DFT results

crystal	system	method	remark	O–H bond length [Å]	minimum O–Hf bond length [Å]	maximum O–Hf bond length [Å]
bare m-HfO2(001) surface	surface O atom (bonded to H and 2 Hf; 0.2 Å above the adsorbate-free surface's top heavy atom) beside reacted HCOOH (split into CHO2 (on Hf) and H (on O)), coverage 0.95 per nm²	r2SCAN+rVV10	the surface is metastable, as it has a lower form; other products may be lower	0.96	2.11	2.13